DFT results

We ran PBE+D3(BJ) on Cl substituting for S (next to 3 Ta) in NbTaS2Se2 (P3m1) (1 in 8) and found that its mean density of states in a window of roughly ±0.4 eV centred on EF is 0.569 states/eV per atom.

When neutral sulfur on the titanium site in TiMoS₄ (P-6m2, no. 187) (24 atoms per supercell) is calculated with GFN1-xTB (tight binding) (remark: doubtful: it relaxed to a cell whose proportions differ from the given one's by over 8%), the mean density of states in a window of roughly ±0.4 eV centred on EF is 0.222 states/eV per atom.